Computed values

Ruddlesden-Popper Ba$_{2}$O$_{4}$Zr (I4/mmm, No. 139), [001]–[100] shear strain: +4.5% | r2SCAN (remark: doubtful) | orientationally averaged effective hole mass (harmonic average) 1.636 mₑ
triclinic C$_{9}$H$_{9}$ClN$_{2}$O$_{2}$ (P$\bar{1}$, No. 2), (001)-plane biaxial strain: +0.8% | LDA | orientationally averaged effective hole mass (harmonic average) 2.572 mₑ
Pb6SSeTe4 (Cm, No. 8) | r2SCAN (remark: doubtful) | orientationally averaged effective hole mass (harmonic average) 0.191 mₑ
Al2Ga2S5Se (C2), +1.5% biaxial strain in the (001) plane | r2SCAN | orientationally averaged effective hole mass (harmonic average) 0.680 mₑ | strain energy E$_{s}$ 5.068 meV/atom | mean in-plane stress σ$_{∥}$ (positive = tensile) 2.994 GPa
CO2-III (Cmce), at 4 GPa | PBEsol+D3(BJ) | orientationally averaged effective hole mass (harmonic average) 2.296 mₑ
rhombohedral AlLi$_{2}$O$_{4}$Sc (R$\bar{3}$m, No. 166) | MS-B86bl | orientationally averaged effective hole mass (harmonic average) 1.106 mₑ
orthorhombic GaN$_{3}$ScY (Imm2, No. 44), at p = 7.5 GPa | LAK | orientationally averaged effective hole mass (harmonic average) 0.511 mₑ
NaSr2Fe2N3 (C2/c), -3% uniaxial strain along [100] | r2SCAN (remark: doubtful) | orientationally averaged effective hole mass (harmonic average) 1.224 mₑ
tetragonal Cl$_{2}$O (I4$_{1}$/amd, No. 141) | GLLB-SC (remark: doubtful) | orientationally averaged effective hole mass (harmonic average) 5.291 mₑ
triclinic AlPSSe$_{3}$ (P1, No. 1) | PBEsol | orientationally averaged effective hole mass (harmonic average) 0.715 mₑ
trigonal Mg$_{2}$O$_{8}$Sb$_{2}$Sr (P$\bar{3}$, No. 147) | AM05 (remark: doubtful) | orientationally averaged effective hole mass (harmonic average) 7.023 mₑ
trigonal Mg$_{4}$O$_{9}$Ta$_{2}$ (P3c1, No. 158) | PBEsol | orientationally averaged effective hole mass (harmonic average) 1.523 mₑ | total energy minus that of the P$\bar{3}$c1 configuration in which 50% of pairs are unlike 22.03 meV/atom
triclinic C$_{12}$H$_{12}$N$_{2}$S$_{2}$ (P$\bar{1}$, No. 2), at p = 3 GPa | LDA | orientationally averaged effective hole mass (harmonic average) 1.371 mₑ
hexagonal CaCdHP (P6$_{3}$mc, No. 186) | AK13 | orientationally averaged effective hole mass (harmonic average) 1.815 mₑ
rhombohedral Al$_{4}$InN$_{7}$Sc$_{2}$ (R3m, No. 160), fixed InGa$_{2}$Al$_{4}$N$_{7}$ cell | PBEsol | orientationally averaged effective hole mass (harmonic average) 0.764 mₑ
trigonal CSi (P3m1, No. 156), +2% strain applied along the [1$\bar{1}$00] axis | PBEsol | orientationally averaged effective hole mass (harmonic average) 0.637 mₑ | median photon energy of the optical transitions 7.090 eV | strain energy E$_{s}$ 5.854 meV/atom | σ$_{uniaxial}$ (tensile > 0) 9.083 GPa [measured: CSi (6H, P63mc): hole mass 1 m_e (p-type, Hall measurements)]
cubic AgH$_{6}$MnNa (F$\bar{4}$3m, No. 216) | WC (remark: doubtful) | orientationally averaged effective hole mass (harmonic average) 0.569 mₑ
tetragonal Br$_{2}$Cl$_{4}$Rb$_{2}$Te (I4/mmm, No. 139) | vdW-DF3-opt1 | orientationally averaged effective hole mass (harmonic average) 1.200 mₑ
orthorhombic CdCsLuSe$_{3}$ (Cmcm, No. 63) | PBEsol | orientationally averaged effective hole mass (harmonic average) 0.430 mₑ
Al4Te2SeS (R3m) | LDA | orientationally averaged effective hole mass (harmonic average) 0.328 mₑ
monoclinic In$_{3}$La$_{2}$S$_{6}$Y (C2/m, No. 12) | SCAN | orientationally averaged effective hole mass (harmonic average) 0.366 mₑ
trigonal CrO$_{8}$RbSe$_{2}$ (P$\bar{3}$, No. 147) | r2SCAN (remark: doubtful) | orientationally averaged effective hole mass (harmonic average) 8.618 mₑ
monoclinic MgO$_{8}$Te$_{2}$Zn (P2, No. 3), fixed MgZnW$_{2}$O$_{8}$ cell | PBEsol | orientationally averaged effective hole mass (harmonic average) 2.801 mₑ
tetragonal HfO$_{4}$Ti (P$\bar{4}$2$_{1}$m, No. 113), +1% (001) biaxial strain, out-of-plane dimension fixed | r2SCAN | orientationally averaged effective hole mass (harmonic average) 2.433 mₑ